Computed values

compound	symmetry	system	method	remark	result
the gas-phase protolysis HfFI3 + HI → HfI4 + HF	-	-	CCSD(T)//ωB97X-D3(BJ)	the same calculation in ωB97M-V missed its lab check on activation energies; its basis overbinds saddles with such heavy atoms, so the barrier is probably too low	enthalpy barrier at 298 K with respect to the free reactants on the singlet potential energy surface 40.7 kJ/mol
HfZrO4	Pc	Si on Hf's site next to a vacancy of O, polar orthorhombic phase, Hf and Zr in alternate (001) planes, charge +1, spin 1/2, on the O site with 2 Hf and 2 Zr at a mean 2.19 Å, about C1 symmetry, nucleus: O with 2 Zr at 2.03 to 2.18 Å and 1 Hf at 2.09 Å, 3.5 Å from the atom with the most spin	HSE06	this charge is never the stable one	oxygen-17 hyperfine interaction tensor eigenvalue closest to zero -2.94 MHz; intermediate-magnitude principal value of the ¹⁷O hyperfine tensor -3.00 MHz; ¹⁷O HFC principal value Aii (greatest in magnitude) -10.6 MHz; core contribution to the ¹⁷O Fermi contact term 1.83 MHz
β-ZrF4(100) bearing one additional ZrF4 unit	-	ligand transfer F* + Sn(acac)2 → acac* + SnF(acac), which hands acac to the added Zr atom (originally bonded to 6 F), surface unit cell of 1.54 nm²	r²SCAN+rVV10	the product has a lower form	O–Zr interatomic distance in the final state for the intended bonding pair 2.91 Å
F/Si(100)-(2×1) (1 ML, one F per dimer atom)	-	surface Si atom (bonded to F and 2 Si, and to F of the adsorbate; 1.5 Å below the adsorbate-free surface's top heavy atom) beside reacted ClF3 (split into Cl (on Si) and 3 × F (on Si)), 0.85 nm⁻² coverage	HSE06 ΔSCF on r²SCAN+rVV10 geometries	other products may be lower	Si 2p3/2 core-level binding energy (CLBE, from the surface's pre-adsorption vacuum level, aligned to one measured peak) 107.87 eV; silicon 2p3/2 core-electron binding energy shift (ΔCEBE) from the same level in the substrate 2.14 eV
atomic Ge on a single ZrS2 sheet (1T polytype, isolated adatom)	-	-	r²SCAN+rVV10	not checked against measurements; may depend on the cell and k-mesh	adatom adsorption energy E_ads (gas-phase atom as zero, negative if bound) -2.529 eV
Ag	Fm-3m, cubic	Ag-site Co impurity at the edge dislocation (b = 1/2⟨110⟩), b = 1/2⟨110⟩, ξ ∥ ⟨112⟩, (111) glide plane, defect repeated periodically every 9.9 Å along the line	PBEsol	-	Co nearest-neighbour distance at the dislocation core 2.65 Å; Löwdin charge on Co at the dislocation core 0.12 e; local magnetic moment of Co at the dislocation core (Hirshfeld partitioning) 1.63 μB; distance r from the core center, most stable site 5.5 Å; excess Voronoi cell volume at its preferred segregation site in the solute-free core -2.0 %
monoclinic HfO2(010) between TiN(001) electrodes with 7.5 more O per nm²	-	Hf atom (bonded to 6 O at 2.06 to 2.19 Å; 2.5 Å from the defect's centre; 3.0 Å into the monoclinic HfO2(010) from the electrode's outer plane) at C on O's site (1.0 Å outside the electrode's outer plane) in a stack	r²SCAN ΔSCF	atoms' shifts narrowly missed their lab check; one small model of the interface; includes a wider rearrangement of the stack; atoms move off their sites; the shift's zero is unsure by a few tenths of an eV; the frozen core made Hf's shifts 21% too large in test molecules	Hf 4f core-level binding-energy shift ΔEB from the mean peak position 3 to 5.5 Å from the metal in monoclinic HfO2(010) with the defect absent -0.15 eV
aqueous equilibrium [Cd(C6H4O2)(H2O)3] + C6H4O2²⁻ ⇌ [Cd(C6H4O2)2(H2O)2]²⁻ + H2O	-	ligand, in any protonation state: catecholate	ωB97M-V/SMD//B3LYP-D4 with 12 explicit outer waters	this method missed its lab check; the method's mean absolute error on like measurements is 2.5 log units	common logarithm of the equilibrium binding constant at 25 °C 6.9; ΔG°_rxn(25 °C) -39.3 kJ/mol
gaseous WO2(NEt2)2⁻	-	doublet, anion of: bis(diethylamido)dioxotungsten	ωB97X-D3(BJ)	-	distance from the tungsten centre to a ligand oxygen atom 1.754 Å; center-to-ligand d_min(W–N) 2.021 Å; longest W(center)–N(ligand) distance 2.041 Å; N–W–N angle 89 deg; smallest N–W–O bond angle 109 deg; θ_max(N–W–O) 115 deg
Cl loss from SiCl4* to give SiCl3* and Cl* on the Si-terminated (112) facet of tetragonal-phase WSi2 already carrying 7.2 N adatoms per nm²	-	1.24 nm² surface supercell	RPBE//rev-vdW-DF2	not checked against measurements; the surface itself rearranges	reaction energy for separately adsorbed reactants and products -1.17 eV
amorphous Ga2O3	-	O atom (neighbours Ga at 1.83 Å (which has 4 O), Ga at 1.92 Å (4 O), Ga at 1.98 Å (5 O); 1.82 Å from the defect) at an O vacancy (charge +2; the missing O was bonded to 3 Ga; nearest metals Ga at 2.0 Å, Ga at 2.2 Å, Ga at 2.6 Å, Ga at 3.1 Å and Ga at 3.4 Å)	r²SCAN	such values missed their lab check; a learned potential made the glass	C_Q(¹⁷O) 6.49 MHz; electric field gradient asymmetry parameter 0.13
reaction RhCp(CO)2* → Rh(CO)2* + (Cp)* on Rh(211) precovered with 7.9 O per nm²	-	1.78 nm² surface supercell	rev-vdW-DF2	the layer rearranges into a higher form than its reference, and a lower one may exist	Rh-C bond length in the transition state (breaking bond) 2.92 Å; magnitude of the TS imaginary frequency with the slab atoms held fixed 41 cm-1; total net Bader charge of the adsorbed species in the TS geometry 0.05 e; ZPVE correction to the forward barrier height 0.04 eV
Mo(110) with a (2×1) half-layer of O in threefold hollows	-	band of the symmetric C-H stretch of CH3 bonded to N (one mode per cell) at the reacting site after the step SiMe3(NMe2) → SiMe3* + NMe2*, 1.1 nm² supercell	rev-vdW-DF2	not checked against measurements; the product may have lower forms	absolute IR intensity A per cell (E-field perpendicular to the surface) 5.6 km/mol
slab model of the tetragonal HfO2 (101) surface (P42/nmc, free-standing, 6 cation layers)	-	indexed on a 3.6 × 3.6 × 5.2 Å cell, with 2 H2O taken up on each face, doped with 2 N for O and 1 O vacancy per 45 Å² cell, dopants in the second cation layer at the face with the lower vacuum level before doping	r²SCAN on r²SCAN+rVV10 geometries	not checked against measurements; includes the doped film's leaving its phase; sensitive to the arrangement of H	change in vacuum level difference upon doping (initially higher-E_vac face minus initially lower-E_vac face) 0.18 eV
zinc-blende Si0.5Ge0.5	-	phosphorus dopant on a silicon site neighboring a germanium vacancy defect (P(Si)–Vac(Ge)), chemically ordered alloy, total spin moment of 1 μ_B in the 0 charge state and 0 μ_B in the -1 charge state	DD-r²SCAN	the same atoms are lower as another defect; a lower electronic state was found; such values missed their lab check	relaxation energy in charge state 0, from the equilibrium geometry of charge state -1 0.21 eV; electron–phonon coupling strength (Huang–Rhys factor) in charge state 0, from the geometry of charge state -1 16; effective vibrational energy ħΩ of the charge 0 state along the 0/-1 configuration coordinate 13 meV; relaxation energy in charge state -1, from the equilibrium geometry of charge state 0 0.40 eV; electron–phonon coupling strength (Huang–Rhys factor) in charge state -1, from the geometry of charge state 0 24; effective vibrational energy ħΩ of the charge -1 state along the 0/-1 configuration coordinate 16 meV
gaseous CI	-	name: iodomethylidyne radical	binary-encounter-Bethe (BEB) theory on G0W0 levels//ωB97X-D3(BJ)	not checked against measurements	total cross section for ionization by electron impact at 10 eV 0.108 Å²; total cross section for ionization by electron impact at 12 eV 0.509 Å²; total cross section for ionization by electron impact at 15 eV 1.86 Å²; total cross section for ionization by electron impact at 20 eV 3.67 Å²; total cross section for ionization by electron impact at 30 eV 5.85 Å²; total cross section for ionization by electron impact at 50 eV 7.19 Å²
gallium arsenide GaAs	F-43m, cubic	manganese replacing gallium at the arsenic core of the Lomer edge dislocation, Burgers vector 1/2⟨110⟩, line along ⟨110⟩, glide plane (001), core structure: 5/7 ring, one defect per 16.0 Å of line	HSE06 on r²SCAN geometries	the same calculation in r2SCAN missed its lab check in Si; includes the potential of a charged line, which depends on the cell; the crystal between the cell's cores is strongly sheared	Eb to the dislocation (q = -1, Eb > 0 attractive) 1.13 eV
germanium (111) surface, fully hydrogen-terminated with one H per top Ge atom, after adsorbing 1.6 H per nm²	-	surface unit cell of 1.25 nm²	HSE06//r²SCAN+rVV10	a rebuilt layer, which a real surface needn't reach; r2SCAN+rVV10 missed its lab check on level shifts	vacuum potential energy step change from the unmodified surface, relative to the deep-slab potential 0.12 eV
α-Al2O3	R-3c	Ga on Al's site next to Zr on Al's site, in its lowest form at each charge	r²SCAN	not checked against measurements	Ω_rel for q = +1 with EF at the valence-band maximum 13.6 Å³; relaxation volume in charge state +1 with the Fermi level at the conduction band minimum 21.5 Å³; linear strain dependence of the formation energy under in-plane biaxial tension on (001), defect charge +1, Fermi level pinned at the valence band edge -312 meV/%; slope of defect formation energy vs. tensile strain, uniaxial stress along [100], charge +1, Fermi level at the valence band edge -110 meV/%
PtF6 adsorbed on Si-terminated PtSi(011) (axes b < a < c) with 5.1 F per nm² adsorbed beforehand	-	1.58 nm² surface supercell	optB88-vdW//rev-vdW-DF2	the same calculation in rev-vdW-DF2 missed its lab check on clean surfaces; the surface itself rearranges; an adsorbed state may be short-lived	E_ads (negative if bound) -4.37 eV
interstitial oxygen beneath the stepped Ir(211) surface	-	weakest-bound of 11 O_ads per cell (15.1 nm⁻²) taken to its lowest-energy site with depth between 2.15 and 4.3 Å, the rest remaining O_ads	BEEF-vdW on rescaled rev-vdW-DF2 geometries	the same calculation in rev-vdW-DF2 missed its lab check on pure metals	energy with respect to surface-adsorbed O 2.03 eV
HF2⁻-mediated Si–N bond scission in the SiCN model cluster SiF3-N(CH3)SiH3 in water	-	explicit solvation by 3 further H2O, 1 mol dm⁻³ etchant, by an associative mechanism	LC-ωPBE-D3(BJ)/SMD//B3LYP-D4	this method missed its lab check; the change with temperature is unreliable; ωB97M-V's Si-N barriers are far below those from measured etch rates	log10 of the per-bond transition state theory rate in s⁻¹ at 80 °C in 1 M etchant 5.9
amorphous In-Ga-Zn oxide (In:Ga:Zn = 1:4:1)	-	Ga atom (bonded to 4 O; 3.98 Å from the defect) at interstitial H (charge -1; as H on metal; nearest metals Zn at 1.6 Å, Ga at 1.8 Å, Ga at 2.4 Å, Ga at 2.8 Å and Ga at 2.9 Å)	HSE06 on r²SCAN geometries	such values missed their lab check; a learned potential made the glass; usually not the lowest form at this charge; includes a lasting rearrangement of the glass	gallium-71 quadrupolar coupling C_Q -7.1 MHz
4H-SiC	P63mc	Pd on Si's site, 4H polytype, charge +2, on the Si site with 4 C at 1.89 to 1.90 Å	r²SCAN	-	mean Bader charge per atom for 4 C atoms lying 2.0 Å from the defect center -1.99 e; mean Bader charge per atom for 11 Si atoms lying 3.1 Å from the defect center 2.73 e; Bader charge on a single C atom at 4.8 Å from the defect centre -2.68 e
antipolar orthorhombic (Pbca) ZrO2 with Y on 9.38% of the cation sites and V on 9.38% of the cation sites	-	stress-free, one quasi-random Zr26Y3V3O64 cell	r²SCAN+rVV10	-	Q_Bader(Y), mean 2.25 e; Q_Bader(Zr), mean 2.68 e; Q_Bader(V), mean 2.34 e; Q_Bader(O), mean -1.30 e
zinc-blende AlAs	-	oxygen dopant on an arsenic site neighboring the hydrogen interstitial (O(As)–H(i)), charge +2, atom: As with 4 Al at 2.40 to 2.53 Å, 2.9 Å from the defect	r²SCAN ΔSCF	such values missed their lab check; one k-point can split like atoms by about 0.3 eV	As 3d core-level shift (CLS) referenced to the ideal bulk crystal 0.86 eV; initial-state contribution to the As 3d core-level shift relative to the perfect crystal 0.91 eV; final-state contribution to the As 3d core-level shift relative to the perfect crystal -0.05 eV
interstitial Fe in OSG (SiCOH) (a quarter of bridging linkages CH2)	-	q = +2, midgap Fermi level, mean over the most stable site in each supercell	DD-PBE0 on r²SCAN geometries	not checked against measurements; the glass is a bond-switching model	solution energy relative to a free iron atom -0.37 eV
Ge diffusion along the coincidence interface of Rh(111) with Ti-terminated TiN(111)	-	matched at 16:13 surface cells, rotated by 13.9°, TiN strained by -0.4% and -0.4%	PBEsol	the same calculation in r2SCAN missed its lab check; an idealized interface; metastable, as the host can rebuild around the defect	Em of the Ge–vacancy complex on Rh sites, ∥ [-101] 1.74 eV; Em of the Ge–vacancy complex on Rh sites, ∥ [1-21] 1.74 eV
reaction Co(tmeda)Cl2(g) + 4/7 N2O(g) → Co(s) + 6/7 tmeda(g) + 2/7 HCN(g) + 4/7 CO(g) + 4/7 N2(g) + 2 HCl(g)	-	tmeda: tetramethylethylenediamine	rev-vdW-DF2	this method missed its lab check, putting depositions too far uphill	reaction energy (electronic) 0.72 eV; ΔG at 200 °C with each gas at 1 bar -1.52 eV; ΔG at 300 °C with each gas at 1 bar -1.91 eV; ΔG at 400 °C with each gas at 1 bar -2.30 eV
amorphous In-Ga-O with In:Ga = 1:1	-	O atom (neighbours Ga at 1.88 Å (which has 4 O), Ga at 1.91 Å (4 O), In at 2.18 Å (5 O), In at 2.26 Å (5 O)), undefected host, quenched structure no. 8, broadening width 1 eV, energies corrected to reproduce the experimental peak in ZnO	LAK with a full core hole on r²SCAN geometries	not checked against measurements; a learned potential made the glass	O K-edge absorption cross section at the 1st of 3 peaks 1.30 Mb; O K-edge XAS peak cross-section (peak 2 of 3) 1.01 Mb; σ_abs at the 3rd of 3 O K-edge peaks 0.60 Mb
Al4Ca intermetallic	I4/mmm, tetragonal	oxygen interstitial neighboring a calcium vacancy defect (O(i)–Vac(Ca))	RPBE + defect scattering theory	not checked against measurements	Δρ0,avg/c in the dilute limit 35.9 μΩ cm per at.%
rutile SnO2	P42/mnm	In on Sn's site, charge +1, spin 1, about C2v symmetry, nucleus: Sn with 6 O at 2.01 to 2.18 Å, 2.18 Å from the atom with the most spin, mean of 2 alike	HSE06	-	Voronoi spin population of the atom -0.006 electrons; site-projected net spin of s character (PAW sphere) -0.003 electrons; l = 1 component of the spin population in the atom's PAW sphere -0.006 electrons; atomic d spin population ρd (PAW sphere) -0.003 electrons; Nf↑ − Nf↓ in the atom's PAW sphere 0.001 electrons